Calculated properties

Li₂TaNbSe₆ (R3̄, #148) / SevenNet-l3i5 (machine-learned potential) / mean atomic volume 21.9 A^3/atom
GeSb₂Te₄ (GST124) (R3̄m, #166) / MACE-MPA-0 (machine-learned potential) / mean atomic volume 30.4 A^3/atom